BaClBr (space group Pnma), neutral vacancy on the Br sublattice (V_Br), relative to the pure elements, supercell of 24 atoms by HSE06 -> defect formation enthalpy ΔH_f 4.3 eV
ordered In₀.₄Ga₀.₆N (space group Imm2), neutral Ga-on-In antisite (Ga_In), relative to the pure elements, supercell of 30 atoms by LDA (remark: doubtful: it includes the strain energy of another functional's geometry) -> defect formation enthalpy ΔH_f -1.0 eV